Calculated properties

formula	symmetry	case	theory	remark	defect formation energy [eV]
Cs1 F3 Sr1	P4/mbm	neutral cesium on the strontium site, 40-atom cell, from the pure elements	BLYP	doubtful: it includes the strain energy of another functional's geometry	7.58
Al6 Cd4 O12 S1	I$\bar{4}$3m	neutral vacancy on the aluminum sublattice, 46-atom cell, from the pure elements	HSE06	doubtful: it includes the strain energy of another functional's geometry	14.20